First-principles data

a shorted capacitor of wurtzite Al0.67Sc0.33N (0001) between Ir(110) electrodes, 8 cation planes thick, ordered alloy with zigzag chains of the rarer cation, fcc Ir strained to fit the film, abrupt single-domain model; PBEsol on r2SCAN+rVV10 geometries (remark: not checked against measurements); out-of-plane electric field E_z inside the film (negative if antiparallel to P): -3.4 MV/cm
a shorted capacitor of tetragonal (P4mm) PbTiO3 (001) between Pt(001) electrodes, 17 cation planes thick, ending in PbO, fcc Pt strained to fit the film, abrupt single-domain model; PBEsol on r2SCAN+rVV10 geometries (remark: not checked against measurements); out-of-plane electric field E_z inside the film (negative if antiparallel to P): -1.1 MV/cm
shorted FeCAP made of (001)-oriented Pca21 HfO2 and Mo(110) electrodes, 8 cation monolayers, bcc molybdenum epitaxially strained to the film, atomically sharp interfaces, single domain, P measured from cubic fluorite; PBEsol on r2SCAN+rVV10 geometries (remark: not checked against measurements); out-of-plane electric field E_z inside the film (negative if antiparallel to P): 1.2 MV/cm
short-circuited metal-insulator-metal stack (metal: V(110), insulator: wurtzite AlN(0001)), 8 cation layers thick, bcc V strained to match the film, abrupt interfaces, single domain; RPBE on r2SCAN+rVV10 geometries (remark: not checked against measurements); out-of-plane electric field E_z inside the film (negative if antiparallel to P): 5.8 MV/cm
shorted FeCAP made of (001)-oriented Pca21 Hf0.5Zr0.5O2 and Pt(111) electrodes, 8 cation planes in the ordered alloy film, lattice mismatch taken up by straining the fcc platinum, sharp-interface monodomain model, polarization relative to the cubic fluorite parent; PBEsol in Quantum ESPRESSO on r2SCAN+rVV10 geometries (remark: not checked against measurements; the electrode is strained by up to 5.7%; an electrode reconstructed); out-of-plane electric field E_z inside the film (negative if antiparallel to P): 0.7 MV/cm
short-circuited metal-insulator-metal stack (metal: Al(111), insulator: wurtzite Al0.67Sc0.33N(0001)), 8 cation planes thick, ordered alloy with zigzag chains of the rarer cation, fcc Al strained to fit the film, abrupt single-domain model, with 1/3 N removed and 1/3 O added for each outermost cation at its top interface, polarized toward the top interface; RPBE on r2SCAN+rVV10 geometries (remark: not checked against measurements; an electrode reconstructed); out-of-plane electric field E_z inside the film (negative if antiparallel to P): -2.6 MV/cm
a shorted capacitor of wurtzite Al0.75Y0.25N (0001) between N-ended NbN(111) electrodes, 8 cation planes thick, ordered alloy with zigzag chains of the rarer cation, rock-salt NbN strained to fit the film, abrupt single-domain model; LDA on r2SCAN+rVV10 geometries (remark: not checked against measurements; the electrode is strained by up to 7.4%; an electrode reconstructed); out-of-plane electric field E_z inside the film (negative if antiparallel to P): -1.5 MV/cm
metal-ferroelectric-metal stack of (111)-oriented Pca2_1 ZrO2 and Si-terminated NiSi2(111) at zero bias, ferroelectric: 6 cation layers, single domain, electrodes: fluorite-type NiSi2 strained to the ferroelectric, interfaces: abrupt, polarization reference: cubic fluorite; LDA on r2SCAN+rVV10 geometries (remark: not checked against measurements; the electrode is strained by up to 5.6%); out-of-plane electric field E_z inside the film (negative if antiparallel to P): 2.4 MV/cm
tetragonal PbTiO3(001) film (space group P4mm) between two short-circuited SrO-terminated SrRuO3(001) electrodes, TiO2-terminated film of 17 cation planes under -1% biaxial strain, cubic perovskite SrRuO3 electrodes coherently strained to the film, sharp interfaces, monodomain; PBEsol on r2SCAN+rVV10 geometries (remark: not checked against measurements; sensitive to spin; carriers spilled into the film in r2SCAN+rVV10, so barriers and fields reflect a pinned band edge, not the interface); out-of-plane electric field E_z inside the film (negative if antiparallel to P): -4.6 MV/cm
shorted FeCAP made of (001)-oriented Pca21 Hf0.5Zr0.5O2 and W(110) electrodes, thickness: 8 cation planes, alloy: ordered, electrodes: bcc W strained to the film, model: abrupt, single-domain, P reference: cubic fluorite, top interface: 100% Y on the outermost cation sites and 1/2 O removed per site, P direction: bottom to top; LDA on r2SCAN+rVV10 geometries (remark: not checked against measurements); out-of-plane electric field E_z inside the film (negative if antiparallel to P): -2.1 MV/cm
a shorted capacitor of polar (Pca21) ZrO2 (001) between Mo(110) electrodes, 6 cation planes thick, bcc Mo strained to fit the film, abrupt single-domain model, polarization counted from cubic fluorite; PBEsol on r2SCAN+rVV10 geometries (remark: not checked against measurements; the film is so thin that its interfaces distort its middle); out-of-plane electric field E_z inside the film (negative if antiparallel to P): -0.8 MV/cm
short-circuited metal-insulator-metal stack (metal: Pt(111), insulator: wurtzite ZnO(0001)), film thickness 8 cation planes, face-centered cubic platinum strained in-plane to match the film, atomically sharp interfaces, single-domain state; PBEsol on r2SCAN+rVV10 geometries (remark: not checked against measurements; carriers spilled into the film in r2SCAN+rVV10, so barriers and fields reflect a pinned band edge, not the interface); out-of-plane electric field E_z inside the film (negative if antiparallel to P): 3.2 MV/cm